DFT results

W3NbSi8 (Cmmm) by DFT (r2SCAN) → computed VBM–CBM gap 0.00 eV
V4CoNi3Si4 (Pmm2), at 4 GPa by HISS → computed VBM–CBM gap 0.00 eV
Au3IrKC6N6 (P312) by hybrid DFT (HSE06) → computed VBM–CBM gap 0.00 eV
Pt5Rh3 (I-4m2) by BEEF-vdW → computed VBM–CBM gap 0.00 eV
UBiTe (P4/nmm), +3% biaxial strain in the (001) plane by hybrid DFT (HSE06) → computed VBM–CBM gap 0.00 eV
CBr3F3Ge (C2/m) by DFT-LDA → computed VBM–CBM gap 2.76 eV
Hf2Pb3S7 (I4/mmm) by DFT (r2SCAN) → computed VBM–CBM gap 1.02 eV
PtPu (Cmcm) by DFT-LDA → computed VBM–CBM gap 0.00 eV